Computed values

With r2SCAN+SOC, we obtain for Br₂IIn (No. 2) an energy separation of the spin-split valence bands of 0.00 meV, a spin-splitting parameter α of the valence band of 0.00 eV Å, an energy separation of the spin-split conduction bands of 0.00 meV and a spin-splitting coefficient α_CB of 0.00 eV Å.

With r2SCAN+rVV10, we obtain for C₁₄H₁₂CoN₄ (No. 15) a bulk modulus B_0 of 17 GPa.

With r2SCAN+rVV10, we obtain for Cs4Pa3PuS12 (Im-3m) a convex hull distance ΔE_hull of 42 meV/atom, a crystal binding energy relative to isolated atoms of 4.96 eV atom⁻¹ and a theoretical density of 5.32 g/cm^3.

With HSE06, we obtain for K2CuSi4O10 (P21/m) a calculated smallest valence-to-conduction band separation at the same k-point of 4.64 eV.

With r2SCAN, we obtain for AgAlS₄Sn (No. 82) an average volume of silver atoms by Bader partitioning of 22.1 Å³, an average volume of aluminum atoms by Bader partitioning of 5.3 Å³, an average volume of tin atoms by Bader partitioning of 18.5 Å³ and an average volume of sulfur atoms by Bader partitioning of 30.8 Å³.

Calculations on Mn₃O₆Zn (No. 14) with r2SCAN+U yield a V_zz at the Zn nucleus of 14.7 ×10²¹ V/m², an asymmetry parameter of the electric field gradient at Zn of 0.86, a magnitude of the Zn quadrupole coupling constant of 43.4 MHz and a highest NQR transition frequency for Zn of 11.8 MHz.

With r2SCAN, we obtain for Ba4IrO6 (R-3c) an ab-plane hole mass of 4.8 m0 and a c-axis hole mass m_h,c of 4.9 m0.

With r2SCAN, we obtain for BaCs₂F₆Sr (No. 14) a volume of 23.0 Å3/atom.

Calculations on NiPdSe3 (P21/m) with r2SCAN yield a N(E_F) of 0.41 per eV per atom.

Calculations on CoSi₂Tm (No. 63) with r2SCAN yield a ρλ along the worst axis of 34.3 ×10⁻¹⁶ Ω m².

With r2SCAN, we obtain for GaGeSnY₂ (No. 59) an intraband plasma frequency of 4.06 eV, a root-mean-square Fermi velocity of 5.80 ×10⁵ m/s, a bulk resistivity × electron mean free path of 18.6 ×10⁻¹⁶ Ω m², a min. plasma freq. of 2.35 eV, a Drude plasma energy (maximum over directions) of 5.07 eV and a ρ_0λ along the best axis of 12.9 ×10⁻¹⁶ Ω m².

Calculations on KRb₂Te₄U (No. 10) with r2SCAN+rVV10 shifted to the HSE06 gap yield a static index of refraction (electronic only) of 2.55, an electronic dielectric constant of 6.49, a real refractive index (589 nm) of 2.61, a static electronic birefringence of 0.398, a 589 nm birefringence of 0.861 and a direct-transition absorption onset at α = 1 × 10⁴ cm⁻¹ of 1.09 eV.

With r2SCAN, we obtain for PTeU (No. 139) a DOS-weighted average of E − E_F over occupied Te 5s states of -11.21 eV, a Te 5p PDOS per atom integrated over occupied states of 4.2 and a DOS-weighted average of E − E_F over occupied Te 5p states of -2.86 eV.

With r2SCAN+rVV10, we obtain for C₉H₆O₃OsTe (No. 14) a ΔE_f of -0.23 eV atom⁻¹.

Calculations on Br₅InMnPb (No. 15) with r2SCAN+U+rVV10 yield an average volume of lead atoms by Bader partitioning of 25.5 Å³, an average volume of manganese atoms by Bader partitioning of 15.3 Å³, an average volume of indium atoms by Bader partitioning of 33.7 Å³ and an average volume of bromine atoms by Bader partitioning of 41.1 Å³.

With r2SCAN, we obtain for Rb3Tl3ZnF8 (R-3m) a CBM effective mass of 2.00 m0.

Calculations on Ag₂Ba₂F₂SSe (No. 99) with r2SCAN yield a CBM effective mass of 0.40 m0.

With r2SCAN, we obtain for CaCs₄F₁₂Zn₃ (No. 166) a bulk modulus B_0 of 51 GPa.

With r2SCAN+rVV10 shifted to the HSE06 gap, we obtain for Fr2NbCl6 (Fm-3m) a static index of refraction (electronic only) of 1.90, an electronic dielectric constant of 3.61, a real refractive index (589 nm) of 1.68, a direct-transition absorption onset at α = 1 × 10⁴ cm⁻¹ of 1.70 eV, a calculated absorption onset relative to the band gap of 0.05 eV and a direct-transition absorption onset at α = 10 × 10⁴ cm⁻¹ of 1.70 eV.

With r2SCAN, we obtain for AlCaGa₂ (No. 63) an ε′(633 nm) of 0.59 and an absorptive part ε_2 of the complex permittivity for 633 nm light of 25.

Calculations on Mo₂Ta₅ (No. 12) with r2SCAN yield a bulk modulus B_0 of 220 GPa.

Calculations on GaNi₇Si₂ (No. 139) with r2SCAN yield an interband contribution to ε_2 at 3 eV of 9.9 and an interband contribution to ε_2 at 5 eV of 6.8.

With r2SCAN, we obtain for MgNi2Sb (Fm-3m) a reflectance at 450 nm of 45 %, a reflectance at 550 nm of 62 %, a reflectance at 633 nm of 55 % and a reflectance at 650 nm of 53 %.

With r2SCAN+rVV10, we obtain for NiPaRbTe₃ (No. 11) a magnitude of m_s(Ni) with SOC of 0.11 Bohr magnetons, a magnitude of m_s(Pa) with SOC of 0.19 Bohr magnetons and a net spin magnetisation including spin-orbit coupling of 0.11 μB per formula unit.